| crystal | symmetry | case | functional | E_vac − E_CBM [eV] |
|---|---|---|---|---|
| InGa₂As₃ | P3m1, trigonal | (112̄0) face, 6.2-Å-thick slab | GGA-PBEsol | 4.7 |